{"compound": "SrAlGe", "space_group": "P63/mmc", "method": "r2SCAN meta-GGA", "ħω_p (intraband, unscreened) [eV]": 3.00, "lowest bare plasma energy over all polarisations [eV]": 2.91, "position of the lowest plasmon resonance [eV]": 12.71, "solar absorptance of an opaque sample [%]": 57, "light transmittance τv of a 10 nm layer [%]": 32, "hyperbolic window width [eV]": 0.00}